DFT results

amorphous InGaZnO4 of low density (4.75 g/cm³), O atom (bonded to 2 Ga and 1 Zn; 3.08 Å from the defect) at an O vacancy (charge 0; the missing O was bonded to 2 In and 1 Ga; nearest metals In at 1.7 Å, Ga at 1.7 Å, In at 1.8 Å, Zn at 3.4 Å and In at 3.8 Å) by HSE06 on r2SCAN geometries (remark: such values missed their lab check; a learned potential made the glass) => quadrupole coupling C_Q of ¹⁷O 5.24 MHz